Simulation summary

The (201) face of ScTiCo$_{2}$Si$_{2}$ (scandium titanium cobalt silicide) (P2$_{1}$/m, No. 11) was studied in r2SCAN meta-GGA, where its electron work function equals 3.95 eV.
Within r2SCAN meta-GGA, the (10$\bar{1}$0) face of Zr$_{2}$TaWC$_{4}$ (zirconium tantalum tungsten carbide) (P6$_{3}$/mmc, No. 194) is found to have an electron work function of 3.65 eV.